DFT results

With GGA-PBEsol, we obtain for the (100) surface of NbRh2Zn (I4/mmm) (4.0 Å film) an E_vac − E_F of 4.7 eV.

Calculations on Al1 Pt1 U1 (P-62m, no. 189) with MACE-MPA-0 (machine-learned potential) yield an E_form of -0.7 eV per atom.

With GGA-PBEsol, we obtain for Co2 Fe3 Ni2 Pt7 (P4/mmm, no. 123) a B_0 of 245 GPa.

With DFT-LDA, we obtain for Cu4Sn3Bi (Pmm2) an E_form of 0.0 eV per atom.